Calculated properties

Ag (space group Fm-3m), -0.75% biaxial strain in the (111) plane / GGA-PBEsol / average DOS within approximately ±0.2 eV of the Fermi level: 0.260 states/eV per atom / mean magnitude of the group velocity on the Fermi surface: 14.25 10⁵ m/s
Ti5Ir (space group P4/mmm) / r²SCAN+D3(BJ)-ATM / ΔE_f: -0.3 eV atom⁻¹
tetragonal MnCuRbTe2 (space group #119), [001] axis strained uniaxially by +2.4% / r²SCAN / net magnetic moment μ: 1.0 Bohr magnetons per atom
cubic Mn3LiC (space group #221) / GGA-PBEsol / C44: 47.60 GPa / largest single-site spin moment (m_max): 2.017 μ_B / ν (Hill average): 0.314 / longitudinal sound speed in the polycrystalline material: 6.731 km s⁻¹ / v_t (polycrystal): 3.505 km s⁻¹ / θ_D from elastic constants: 526.1 K
cubic Rh2NbMg (space group #225) / AM05 / ΔE_f: -0.4 eV atom⁻¹
trigonal IrBaGeO6 (space group #149), +1% biaxial strain parallel to (0001) / GGA-PBEsol / average DOS within approximately ±0.2 eV of the Fermi level: 0.628 states/eV per atom / spin polarization near the Fermi level: 33.43 % / largest single-site spin moment (m_max): 0.921 μ_B
hexagonal BaHSeI (space group #186) / SevenNet-0 (machine-learned potential) / bulk modulus: 15 GPa
tetragonal Mo5Nb4Al (space group #123) / PET-OMat-S (machine-learned potential) / C44: 36.87 GPa / ν (Hill average): 0.378 / longitudinal sound speed in the polycrystalline material: 5.559 km s⁻¹ / v_t (polycrystal): 2.463 km s⁻¹ / θ_D from elastic constants: 324.1 K
hexagonal AlAuSc (space group #190), -1.6% biaxial strain parallel to (10-10) / r²SCAN (remark: doubtful) / calculated band gap E_g: 0.0 eV
tetragonal PdNiYb2Sb2 (space group #115), using the Yb2PdPtSb2 cell parameters / GGA-PBEsol (remark: doubtful: the average over energy may be far from the value at the Fermi level itself, and can even change the other way) / average DOS within approximately ±0.2 eV of the Fermi level: 4.803 states/eV per atom
monoclinic IrAg2PbF8 (space group #10) / GGA-PBEsol / volume: 15 Å³/atom
tetragonal Pd2Pt2Ba2As3 (space group #119), using the Ba2Pt2Pd2P3 cell parameters / PET-MAD-S 1.6 (machine-learned potential) / bulk modulus: 136 GPa